DFT results

Task: estimate the optPBE-vdW result for tetragonal Ag1 Ir7 (P4/mmm, #123).
Answer: DOS near E<sub>F</sub> (about ±0.2 eV) 0.962 states/eV per atom

Task: estimate the vdW-DF3-opt2 result for trigonal C1 Ge4 Si1 (P3m1, #156) (under 4.5 GPa).
Answer: DOS near E<sub>F</sub> (about ±0.2 eV) 0.092 states/eV per atom

Q: What does OFR2 give for cubic Ag1 Sn1 Ti1 (F-43m, #216) (constrained to the ScAgSn lattice)?
A: The DOS near E<sub>F</sub> (about ±0.2 eV) is 1.468 states/eV per atom, the mean Fermi speed is 1.107 10⁵ m/s, the spin polarization near E<sub>F</sub> is 84.35 % and the maximum local spin moment is 0.802 μB.

Task: estimate the SCAN result for cubic Pd3 Si1 (Pm-3m, #221) (constrained to the Ni<sub>3</sub>Si lattice).
Answer: DOS near E<sub>F</sub> (about ±0.2 eV) 0.238 states/eV per atom and mean Fermi speed 3.693 10⁵ m/s

Task: estimate the r2SCAN+rVV10 result for orthorhombic Co1 Si2 Zr2 (Immm, #71) (constrained to the Zr<sub>2</sub>PdSi<sub>2</sub> lattice).
Answer: DOS near E<sub>F</sub> (about ±0.2 eV) 0.657 states/eV per atom

Q: What does r2SCAN+D3(BJ) give for monoclinic Se4 Sn1 Ti1 (C2/m, #12) ((100) plane strained biaxially by +2.4%)?
A: The DOS near E<sub>F</sub> (about ±0.2 eV) is 0.241 states/eV per atom, the E(ε) − E(0) is 8.451 meV/atom and the mean in-plane stress (negative in compression) is 2.469 GPa.

Task: estimate the HSE06 result for MgZr3As (Pm-3m).
Answer: DOS near E<sub>F</sub> (about ±0.2 eV) 0.593 states/eV per atom, Hill-averaged shear modulus G<sub>H</sub> 46.24 GPa, polycrystalline Young's modulus (Hill) 119.2 GPa, elastic tensor component C<sub>11</sub> 237.7 GPa, elastic tensor component C<sub>12</sub> 22.19 GPa and elastic tensor component C<sub>44</sub> 24.08 GPa

Task: estimate the PBEsol result for hexagonal Cl3 Pu1 (P6<sub>3</sub>/m, #176) ((0001) plane strained biaxially by +1.5%) (remark: doubtful).
Answer: DOS near E<sub>F</sub> (about ±0.2 eV) 2.240 states/eV per atom and spin polarization near E<sub>F</sub> 100 %

Q: What does PBEsol give for tetragonal Ge1 Pd1 (P4/nmm, #129)?
A: The DOS near E<sub>F</sub> (about ±0.2 eV) is 0.219 states/eV per atom, the mean Fermi speed is 7.549 10⁵ m/s, the ħω_p (directional average) is 5.484 eV, the free-carrier plasma energy in the ab plane is 5.191 eV, the Drude plasma energy ħω_p along the c axis is 6.026 eV and the ⟨ρλ⟩ (orientational average) is 16.70 10⁻¹⁶ Ω m².

Task: estimate the r2SCAN+SOC result for tetragonal Cu1 Mg2 Zr3 (P4/mmm, #123).
Answer: DOS near E<sub>F</sub> (about ±0.2 eV) 1.056 states/eV per atom

Task: estimate the BLYP result for tetragonal Al1 Cu1 Ta2 (I4/mmm, #139).
Answer: DOS near E<sub>F</sub> (about ±0.2 eV) 0.508 states/eV per atom and mean Fermi speed 4.905 10⁵ m/s

Task: estimate the r2SCAN+D3(BJ) result for monoclinic S3 Se1 Sn1 Ti1 (Pm, #6) (under 8 GPa).
Answer: DOS near E<sub>F</sub> (about ±0.2 eV) 0.147 states/eV per atom

Task: estimate the r2SCAN result for rhombohedral Al2 Ti3 (R-3m, #166).
Answer: DOS near E<sub>F</sub> (about ±0.2 eV) 0.544 states/eV per atom, spin polarization near E<sub>F</sub> -25.18 % and maximum local spin moment 0.843 μB

Q: What does PBEsol give for cubic W (Pm-3n, #223) ((001) plane strained biaxially by -1.5%)?
A: The DOS near E<sub>F</sub> (about ±0.2 eV) is 0.316 states/eV per atom, the E(ε) − E(0) is 16.78 meV/atom and the mean in-plane stress (negative in compression) is -11.54 GPa.

Task: estimate the WC result for tetragonal Ga2 La3 (I4/mmm, #139) ((001) plane strained biaxially by -3%).
Answer: DOS near E<sub>F</sub> (about ±0.2 eV) 1.050 states/eV per atom, E(ε) − E(0) 4.367 meV/atom and mean in-plane stress (negative in compression) -0.745 GPa

Q: What does PBEsol give for orthorhombic P1 Rh1 (Pnma, #62) (constrained to the CoP lattice)?
A: The DOS near E<sub>F</sub> (about ±0.2 eV) is 0.286 states/eV per atom.

Task: estimate the MS-B86bl result for cubic Cd1 Ni4 Sc1 (F-43m, #216) (+2% [001] uniaxial strain).
Answer: DOS near E<sub>F</sub> (about ±0.2 eV) 0.637 states/eV per atom, E(ε) − E(0) 2.504 meV/atom and tension-positive uniaxial stress 3.322 GPa

Q: What does LDA give for hexagonal Mo1 P1 V1 (P-62m, #189) (constrained to the NbVP lattice)?
A: The DOS near E<sub>F</sub> (about ±0.2 eV) is 0.914 states/eV per atom.

Task: estimate the HSE06 result for CaMg2Pt2 (I4/mmm).
Answer: DOS near E<sub>F</sub> (about ±0.2 eV) 0.292 states/eV per atom, Hill-averaged shear modulus G<sub>H</sub> 26.10 GPa, polycrystalline Young's modulus (Hill) 70.37 GPa, elastic tensor component C<sub>11</sub> 96.39 GPa, elastic tensor component C<sub>12</sub> 55.74 GPa and elastic tensor component C<sub>13</sub> 66.91 GPa

Q: What does r2SCAN give for NiAs-type PtSn (P63/mmc)?
A: The DOS near E<sub>F</sub> (about ±0.2 eV) is 0.349 states/eV per atom, the mean Fermi speed is 10.19 10⁵ m/s, the ħω_p (directional average) is 7.450 eV, the free-carrier plasma energy in the ab plane is 8.113 eV, the Drude plasma energy ħω_p along the c axis is 5.906 eV and the ⟨ρλ⟩ (orientational average) is 10.21 10⁻¹⁶ Ω m².

Q: What does optPBE-vdW give for Cr2Pt (Fd-3m)?
A: The DOS near E<sub>F</sub> (about ±0.2 eV) is 1.175 states/eV per atom, the Hill-averaged shear modulus G<sub>H</sub> is 75.63 GPa, the polycrystalline Young's modulus (Hill) is 205.8 GPa, the elastic tensor component C<sub>11</sub> is 367.5 GPa, the elastic tensor component C<sub>12</sub> is 184.6 GPa and the elastic tensor component C<sub>44</sub> is 66.61 GPa.

Q: What does r2SCAN give for orthorhombic ordered Sn<sub>0.5</sub>Ge<sub>0.25</sub>Si<sub>0.25</sub> (Pmm2, #25) (under uniaxial strain of -2.25% in the [010] direction, other dimensions fixed)?
A: The DOS near E<sub>F</sub> (about ±0.2 eV) is 0.039 states/eV per atom, the E(ε) − E(0) is 5.513 meV/atom and the tension-positive uniaxial stress is -2.729 GPa.

Task: estimate the HSE06 result for tetragonal Nb3 Ni2 (I4/mmm, #139).
Answer: DOS near E<sub>F</sub> (about ±0.2 eV) 0.605 states/eV per atom

Task: estimate the LDA result for cubic ordered Hf<sub>0.5</sub>Zr<sub>0.5</sub>Mo (Fm-3m, #225) (constrained to the HfTaMo<sub>2</sub> lattice) (remark: doubtful: the average over energy may be far from the value at the Fermi level itself, and can even change the other way).
Answer: DOS near E<sub>F</sub> (about ±0.2 eV) 1.450 states/eV per atom

Task: estimate the mBEEF result for tetragonal Nb1 Ru1 Ta1 V1 (P4mm, #99) (constrained to the TaVMoRu lattice).
Answer: DOS near E<sub>F</sub> (about ±0.2 eV) 0.637 states/eV per atom and mean Fermi speed 4.473 10⁵ m/s

Q: What does PBEsol give for monoclinic ordered Ti<sub>2</sub>Mo<sub>0.5</sub>W<sub>0.5</sub>C<sub>2</sub> (Pm, #6)?
A: The DOS near E<sub>F</sub> (about ±0.2 eV) is 0.384 states/eV per atom.

Q: What does r2SCAN give for rhombohedral Cu1 Pt1 Sr2 (R3m, #160) (constrained to the Sr<sub>2</sub>NiCu lattice)?
A: The DOS near E<sub>F</sub> (about ±0.2 eV) is 0.704 states/eV per atom and the mean Fermi speed is 4.510 10⁵ m/s.

Q: What does WC give for orthorhombic Pd2 Ta1 (Cmcm, #63) ((001) plane strained biaxially by +1.6%)?
A: The DOS near E<sub>F</sub> (about ±0.2 eV) is 0.797 states/eV per atom.

Q: What does optB86b-vdW give for hexagonal Sc2 Si1 (P-62m, #189)?
A: The DOS near E<sub>F</sub> (about ±0.2 eV) is 1.330 states/eV per atom.

Q: What does r2SCAN give for tetragonal Hf2 N3 Nb2 (I4/mmm, #139)?
A: The DOS near E<sub>F</sub> (about ±0.2 eV) is 0.415 states/eV per atom.

Q: What does LDA give for hexagonal Ge1 Mn1 N2 (P6<sub>3</sub>/mmc, #194) (constrained to the CoGeN<sub>2</sub> lattice)?
A: The DOS near E<sub>F</sub> (about ±0.2 eV) is 0.611 states/eV per atom, the spin polarization near E<sub>F</sub> is 11.19 % and the maximum local spin moment is 1.968 μB.
When unstrained Ge1 Mn1 N2 (Pna21) is measured, the ordered moment is 3.5 μB (for Mn, 298 K).

Q: What does SCAN+rVV10 give for rhombohedral In1 Mg2 N1 (R-3m, #166)?
A: The DOS near E<sub>F</sub> (about ±0.2 eV) is 0.234 states/eV per atom and the mean Fermi speed is 6.595 10⁵ m/s.